Simulation summary

When the (010) surface of orthorhombic PtSi (space group Pnma) (7.3 Å film) is calculated with PBE, the surface energy σ is 1.42 J/m^2.